DFT results

PBE0-D3(BJ)/SMD//B3LYP-D4 gives the aqueous cleavage of the Si-O bond of SiF3-OSO2OH (a cluster model of SiO2 in sulfuric acid) by OH⁻ (3 further explicit waters, etchant at 1 mol/L, associative path) (remark: this method missed its lab check) a maximum Gibbs energy rise from the reactants or any minimum to a later transition state at 25 °C of 19.9 kJ/mol and a decadic logarithm of the Eyring–Polanyi rate per bond in s⁻¹ at 25 °C with etchant at 1 mol dm⁻³ of 9.3. LC-ωPBE-D3(BJ)/SMD//B3LYP-D4 predicts that the aqueous cleavage of the Si-H bond of Si(AsH2)(SiH3)(OH)-H (a cluster model of silicon with arsenic) by HF2⁻ (3 further explicit waters, etchant at 1 mol/L, associative path) (remark: this method missed its lab check) has a maximum Gibbs energy rise from the reactants or any minimum to a later transition state at 25 °C of 64.6 kJ/mol and a decadic logarithm of the Eyring–Polanyi rate per bond in s⁻¹ at 25 °C with etchant at 1 mol dm⁻³ of 1.5. ωB97M-V/SMD//B3LYP-D4 predicts that the aqueous cleavage of the Si-O bond of Si(OH)2-O in the ring Si(OH)2O(Si(OH)2O)3 (a cluster model of SiO2) by acid hydrolysis with H3O⁺ (3 further explicit waters, etchant at 1 mol/L, an alternative to the lowest path found, associative path) (remark: this method missed its lab check; probably too high, as the hydronium must stay beside the bond) has a maximum Gibbs energy rise from the reactants or any minimum to a later transition state at 25 °C of 89.0 kJ/mol. r²SCAN-D4/SMD//B3LYP-D4 gives the aqueous cleavage of the Si-O bond of Si(OH)2-O in the ring Si(OH)2O(SiH2O)2 (a cluster model of strained SiO2) by acid hydrolysis with H3O⁺ (3 further explicit waters, etchant at 1 mol/L, associative path) (remark: this method missed its lab check; probably too high, as the hydronium must stay beside the bond) a maximum Gibbs energy rise from the reactants or any minimum to a later transition state at 25 °C of 89.0 kJ/mol and a decadic logarithm of the Eyring–Polanyi rate per bond in s⁻¹ at 25 °C with etchant at 1 mol dm⁻³ of -2.8. LC-ωPBE-D3(BJ)/SMD//B3LYP-D4 gives HF-induced Si-Br cleavage in Si(SiH$_{3}$)$_{3}$-Br (halogen-etched Si cluster model, aqueous) (1 further explicit water, etchant at 1 mol/L, associative path) (remark: this method missed its lab check; rough, as its top isn't a saddle) a maximum Gibbs energy rise from the reactants or any minimum to a later transition state at 25 °C of 95.5 kJ/mol and a decadic logarithm of the Eyring–Polanyi rate per bond in s⁻¹ at 25 °C with etchant at 1 mol dm⁻³ of -3.9. PBE0-D3(BJ)/SMD//B3LYP-D4 predicts that the aqueous oxidation of the Si-Si bond of SiF-Si under the dimer of a nine-atom cage cut from Si(100) and capped with H (a cluster model of silicon) by peracetic acid (3 further explicit waters, etchant at 1 mol/L, multistep oxidation) (remark: this method missed its lab check) has a maximum Gibbs energy rise from the reactants or any minimum to a later transition state at 25 °C of 67.7 kJ/mol and a decadic logarithm of the Eyring–Polanyi rate per bond in s⁻¹ at 25 °C with etchant at 1 mol dm⁻³ of 0.9. LC-ωPBE-D3(BJ)/SMD//B3LYP-D4 predicts that H$_{3}$O⁺-assisted Si–N scission of Si(OSiH$_{3}$)$_{2}$(NH$_{2}$)-NHSiH$_{3}$ (SiON cluster model) by HF in water (3 further explicit waters, etchant at 1 mol/L, its parts already together, associative path) (remark: this method missed its lab check; probably overstates the barrier, as another protonated group would leave first; another path, with a much lower barrier, may be taken instead; ωB97M-V's Si-N barriers are far below those from measured etch rates) has a maximum Gibbs energy rise from the reactants or any minimum to a later transition state at 25 °C of 36.6 kJ/mol and a log10 of the reaction rate per bond in 1/s from the Eyring equation at 25 °C with the preassociated etchant complex at 1 M of 6.4. LC-ωPBE-D3(BJ)/SMD//B3LYP-D4 predicts that the aqueous cleavage of the Si-Si bond of Si(OSiH3)(SiH3)2-SiH3 (a cluster model of silicon under its native oxide) by water (3 further explicit waters, in pure water, associative path) (remark: this method missed its lab check; a lower path may exist) has a maximum Gibbs energy rise from the reactants or any minimum to a later transition state at 25 °C of 119.9 kJ/mol and a log10 of the pseudo-first-order Eyring rate constant per bond in s⁻¹ at 25 °C in pure water of -8.2. ωB97M-V/C-PCM//B3LYP-D4 predicts that the reaction of aqueous HF with GeH(SiH$_{3}$)(OH)-H (a cluster model of SiGe) that breaks the Ge-H bond (3 further explicit waters, etchant at 1 mol/L, associative path) (remark: this method missed its lab check; ωB97M-V's barriers for Ge and SiGe are far above those from measured etch rates) has a maximum Gibbs energy rise from the reactants or any minimum to a later transition state at 25 °C of 132.2 kJ/mol and a decadic logarithm of the Eyring–Polanyi rate per bond in s⁻¹ at 25 °C with etchant at 1 mol dm⁻³ of -10.4. r²SCAN-D4/SMD//B3LYP-D4 gives the aqueous cleavage of the Si-C bond of Si(OH)3-CH(SiH3)2 (a cluster model of SiC or SiCO) by OH⁻ (3 further explicit waters, etchant at 1 mol/L, associative path) (remark: this method missed its lab check) a maximum Gibbs energy rise from the reactants or any minimum to a later transition state at 25 °C of 77.4 kJ/mol and a decadic logarithm of the Eyring–Polanyi rate per bond in s⁻¹ at 25 °C with etchant at 1 mol dm⁻³ of -0.8. r²SCAN-D4/SMD//B3LYP-D4 gives the aqueous cleavage of the Si-N bond of Si(OH)2-NH in the ring Si(OH)2NH(SiH2NH) (a cluster model of silicon nitride) by H3PO4 (3 further explicit waters, etchant at 1 mol/L, an alternative to the lowest path found, associative path) (remark: this method missed its lab check; rough, as a constrained structure stands in for a saddle; ωB97M-V's Si-N barriers are far below those from measured etch rates) a maximum Gibbs energy rise from the reactants or any minimum to a later transition state at 25 °C of 10.7 kJ/mol. LC-ωPBE-D3(BJ)/SMD//B3LYP-D4 predicts that the aqueous cleavage of the Ge-O bond of Ge(OH)3-OSiH3 (a cluster model of SiGe's oxide) by HO2⁻ (keeping its O-O bond) (3 further explicit waters, etchant at 1 mol/L, associative path) (remark: this method missed its lab check) has a maximum Gibbs energy rise from the reactants or any minimum to a later transition state at 25 °C of 45.3 kJ/mol and a decadic logarithm of the Eyring–Polanyi rate per bond in s⁻¹ at 25 °C with etchant at 1 mol dm⁻³ of 4.9. PBE0-D3(BJ)/SMD//B3LYP-D4 gives the aqueous cleavage of the Si-O bond of Si(OH)2-O in the ring Si(OH)2O(SiH2O) (a cluster model of strained SiO2) by HF with H3O⁺ (3 further explicit waters, etchant at 1 mol/L, its parts already together, associative path) (remark: this method missed its lab check) a maximum Gibbs energy rise from the reactants or any minimum to a later transition state at 25 °C of 36.1 kJ/mol and a log10 of the reaction rate per bond in 1/s from the Eyring equation at 25 °C with the preassociated etchant complex at 1 M of 6.5. ωB97M-V/SMD//B3LYP-D4 predicts that aqueous Si–N bond cleavage by HF and H$_{3}$O⁺ at a SiF-NH corner site of the Si$_{4}$(NH)$_{6}$ cage model of silicon nitride (other corners H-terminated) (3 further explicit waters, etchant at 1 mol/L, its parts already together, associative path) (remark: this method missed its lab check; ωB97M-V's Si-N barriers are far below those from measured etch rates) has a maximum Gibbs energy rise from the reactants or any minimum to a later transition state at 25 °C of 11.8 kJ/mol and a log10 of the reaction rate per bond in 1/s from the Eyring equation at 25 °C with the preassociated etchant complex at 1 M of 10.7. ωB97M-V/C-PCM//B3LYP-D4 predicts that aqueous Ge-H bond oxidation with AcOOH as the oxidant in the Ge(SiH$_{3}$)$_{2}$(OH)-H cluster used to model SiGe (3 further explicit waters, etchant at 1 mol/L, one-step oxidation) (remark: this method missed its lab check; B3LYP-D4 and ωB97M-V disagree, so the saddle may be misplaced; probably too high, as this functional overestimates saddles with a long O-O bond; ωB97M-V's barriers for Ge and SiGe are far above those from measured etch rates) has a maximum Gibbs energy rise from the reactants or any minimum to a later transition state at 25 °C of 132.0 kJ/mol and a decadic logarithm of the Eyring–Polanyi rate per bond in s⁻¹ at 25 °C with etchant at 1 mol dm⁻³ of -10.3. ωB97M-V/SMD//B3LYP-D4 predicts that the aqueous oxidation of the Ge-H bond of GeH(GeH3)2-H (a cluster model of germanium) by H2O2 with NH3 (3 further explicit waters, etchant at 1 mol/L, its parts already together, one-step oxidation) (remark: this method missed its lab check; B3LYP-D4 and ωB97M-V disagree, so the saddle may be misplaced; probably too high, as this functional overestimates saddles with a long O-O bond; ωB97M-V's barriers for Ge and SiGe are far above those from measured etch rates) has a maximum Gibbs energy rise from the reactants or any minimum to a later transition state at 25 °C of 154.7 kJ/mol and a log10 of the reaction rate per bond in 1/s from the Eyring equation at 25 °C with the preassociated etchant complex at 1 M of -14.3.